Calculated properties

nickel vanadium oxide (NiV$_2$O$_6$) [Amm2, orthorhombic], N on the O site (N$_{\mathrm{O}}$) (2-fold site), 16.7% N doping
functional: DFT-LDA
calculated occupied-unoccupied gap: 0.000 eV

calcium palladium fluoride (CaPdF$_4$) [I4/mcm, tetragonal], Bi on the Ca site (Bi$_{\mathrm{Ca}}$), 1 of 4 replaced
functional: r2SCAN0
calculated occupied-unoccupied gap: 0.032 eV
net μ$_{spin}$ per cell: 1 μB
maximum spin magnetic moment on a single atom: 0.432 μB

Al$_3$NP$_2$ [P3m1, trigonal]
functional: GGA-PBEsol
calculated occupied-unoccupied gap: 0.060 eV

chromium gallium hafnium selenide (Cr$_3$GaHfSe$_8$) [R3m, rhombohedral], neutral Se vacancy (V$_{\mathrm{Se}}$) (next to 3 Cr), 26-atom supercell
functional: HSE06 hybrid DFT
remark: doubtful: the moment doesn't fit the electron count, so bands are partly filled on this k-mesh
calculated occupied-unoccupied gap: 0.000 eV
net μ$_{spin}$ per cell: 19.75 μB
maximum spin magnetic moment on a single atom: 3.555 μB

Ga$_2$Al$_2$PAs$_3$ [Cm, monoclinic], neutral As vacancy (V$_{\mathrm{As}}$) (site 4 of 4), 32-atom supercell
functional: MS0
calculated occupied-unoccupied gap: 0.000 eV

niobium selenide (Nb$_3$Se$_5$) [P1, triclinic], neutral Nb vacancy (V$_{\mathrm{Nb}}$) (site 5 of 6), 48-atom supercell
functional: OFR2
calculated occupied-unoccupied gap: 0.000 eV

intermetallic CaCuBi [Pnma, orthorhombic], neutral Cu vacancy (V$_{\mathrm{Cu}}$), 24-atom supercell
functional: DFT-LDA
calculated occupied-unoccupied gap: 0.000 eV

indium aluminum arsenide (In$_4$Al$_3$As$_7$) [Imm2, orthorhombic], S on the As site (S$_{\mathrm{As}}$) (next to 3 Al and 1 In), 1 of 14 replaced
functional: DFT-LDA
calculated occupied-unoccupied gap: 0.000 eV